Computed values

| formula | space group | case | theory | lattice parameter a [angstrom] | cell parameter along the c axis [angstrom] | ⟨d⟩ from the doped site to its 4 NNs [angstrom] | per-atom volume change ΔV/V_0 [%] |
|---|---|---|---|---|---|---|---|
| MnHg2S3 | I-4m2 | Tl substituting for Hg, 1 in 8 | DFT (PBEsol) | 4.041 | 17.36 | 2.670 | 1.514 |